| formula | symmetry | case | theory | N_broken/N_bulk for bonds no longer than 3 Å in the ideal cut [%] | proportion of under-coordinated atoms in the unrelaxed, as-cut geometry [%] |
|---|---|---|---|---|---|
| Cu2Al3 | P-3m1, No. 164 | free-standing [0001] nanowire (d = 0.61 nm), 10 atoms per repeat, as Al6Cu4 | r2SCAN | 43 | 100 |